DFT (r2SCAN) run on diffusion of interstitial Rh along the Σ3(111)[1-10] symmetric tilt grain boundary of RhAl with the CsCl structure (remark: not checked against measurements; the defect's lowest form includes an antisite, and might come apart) finished: segregation energy from the same defect in bulk RhAl (negative if bound) = -5.59 eV